Within hybrid DFT (HSE06), P incorporated on the C sublattice (PC) (site 1 of 3) in Ta4Nb2C3 [P3m1] (1/12 substitution) is found to have an average DOS within approximately ±0.4 eV of the Fermi level of 0.271 states/eV per atom. C substituting for O in Zr6NO [R32] (1 in 4) was studied in vdW-DF3-opt2, where its average DOS within approximately ±0.4 eV of the Fermi level equals 0.789 states/eV per atom. Within BLYP, IrSn [P-3m1] is found to have an average DOS within approximately ±0.4 eV of the Fermi level of 0.418 states/eV per atom. A neutral Zn monovacancy (VZn) (site 1 of 3) in Sr2CaZn9 [C2/m] (36 atoms per supercell) was studied in AM05, where its average DOS within approximately ±0.4 eV of the Fermi level equals 0.476 states/eV per atom. Within r2SCAN+SOC, I incorporated on the Se sublattice (ISe) in In3Se [R-3m] (1/7 substitution) is found to have an average DOS within approximately ±0.4 eV of the Fermi level of 0.378 states/eV per atom. Within DFT (PBEsol), substitutional Fe (FeAg) (site 1 of 2) in 4H-elemental silver (1/36 substitution) is found to have an average DOS within approximately ±0.4 eV of the Fermi level of 0.345 states/eV per atom, a spin polarisation in the vicinity of the Fermi level of -21.08 % and a highest spin magnetic moment among all atomic sites of 3.003 μB. Within hybrid DFT (HSE06), Pt5Cu3 [P1] is found to have an average DOS within approximately ±0.4 eV of the Fermi level of 0.547 states/eV per atom. Ge incorporated on the Al sublattice (GeAl) in Cu2ZnAlSe4 [I-42m] (1/4 substitution) was studied in hybrid DFT (HSE06), where its average DOS within approximately ±0.4 eV of the Fermi level equals 0.380 states/eV per atom. Neutral interstitial O (O_i) in TaNb5As2P4 [Cm] (36 atoms per supercell) was studied in DFT (r2SCAN), where its average DOS within approximately ±0.4 eV of the Fermi level equals 0.240 states/eV per atom. A neutral Au monovacancy (VAu) (site 2 of 5) in Au12CuIn3 [P4/mmm] (32 atoms per supercell) was studied in r2SCAN+SOC, where its average DOS within approximately ±0.4 eV of the Fermi level equals 0.323 states/eV per atom. Within r2SCAN+rVV10, Au incorporated on the Ta sublattice (AuTa) (site 1 of 2) in 6R-tantalum(IV) sulfide [R3m] (1/8 substitution) is found to have an average DOS within approximately ±0.4 eV of the Fermi level of 0.489 states/eV per atom. TaCu3 [P4/mmm] was studied in BLYP, where its average DOS within approximately ±0.4 eV of the Fermi level equals 0.598 states/eV per atom. Zr5TaCoGa2 [Ama2] (two solute atoms far from each other) was studied in r2SCAN+SOC, where its average DOS within approximately ±0.4 eV of the Fermi level equals 0.946 states/eV per atom. Within hybrid DFT (HSE06), a neutral Ge monovacancy (VGe) (site 1 of 2) in Mn2FeGe3 [Cmmm] (36 atoms per supercell) is found to have an average DOS within approximately ±0.4 eV of the Fermi level of 0.345 states/eV per atom, a spin polarisation in the vicinity of the Fermi level of -4.81 % and a highest spin magnetic moment among all atomic sites of 3.643 μB. Within MS-PBEl, Co substituting for Fe in Nb2Fe [I4/mcm] (1 in 8) is found to have an average DOS within approximately ±0.4 eV of the Fermi level of 1.065 states/eV per atom. Within DFT (PBEsol), Ge incorporated on the Mn sublattice (GeMn) (5-fold site) in trimanganese dinitride (Mn3N2) [P4/mmm] (1/24 substitution) is found to have an average DOS within approximately ±0.4 eV of the Fermi level of 0.642 states/eV per atom, a spin polarisation in the vicinity of the Fermi level of 1.59 %, a total spin magnetic moment of the cell of 2.665 μB and a highest spin magnetic moment among all atomic sites of 2.703 μB. Within optPBE-vdW, a neutral In-on-La antisite (10-fold site) in La3In4Ge [I4/mcm] (32-atom cell) is found to have an average DOS within approximately ±0.4 eV of the Fermi level of 0.652 states/eV per atom. Within HSEsol, Se incorporated on the P sublattice (SeP) in Ba2ScP2 [C2/c] (1/12 substitution) is found to have an average DOS within approximately ±0.4 eV of the Fermi level of 0.523 states/eV per atom. Within optB86b-vdW, FePd4Co2Pt2 [C2/m] is found to have an average DOS within approximately ±0.4 eV of the Fermi level of 1.109 states/eV per atom, a spin polarisation in the vicinity of the Fermi level of -51.22 % and a highest spin magnetic moment among all atomic sites of 3.019 μB. Within DFT (r2SCAN), Ru incorporated on the Al sublattice (RuAl) in D03 triiron aluminide (1/8 substitution) is found to have an average DOS within approximately ±0.4 eV of the Fermi level of 0.698 states/eV per atom, a spin polarisation in the vicinity of the Fermi level of -49.15 %, a total spin magnetic moment of the cell of 62.37 μB and a highest spin magnetic moment among all atomic sites of 2.730 μB. TiNi9Zn2 [P4/mmm] was studied in r2SCAN+rVV10, where its average DOS within approximately ±0.4 eV of the Fermi level equals 0.715 states/eV per atom, its spin polarisation in the vicinity of the Fermi level equals -54.40 % and its highest spin magnetic moment among all atomic sites equals 0.516 μB. Within r2SCAN+rVV10, Ca3Mg3In2 [P-62m] is found to have an average DOS within approximately ±0.4 eV of the Fermi level of 0.581 states/eV per atom. Within hybrid DFT (HSE06), Ge incorporated on the Ga sublattice (GeGa) in Mn2Co3Ga [P-3m1] (1/6 substitution) (remark: doubtful: the cell isn't fully relaxed) is found to have an average DOS within approximately ±0.4 eV of the Fermi level of 0.398 states/eV per atom, a spin polarisation in the vicinity of the Fermi level of -30.89 %, a total spin magnetic moment of the cell of 75.25 μB and a highest spin magnetic moment among all atomic sites of 3.877 μB. Ga substituting for Si in Pt5AgSi [P4/mmm] (1 in 4) was studied in hybrid DFT (HSE06), where its average DOS within approximately ±0.4 eV of the Fermi level equals 0.550 states/eV per atom.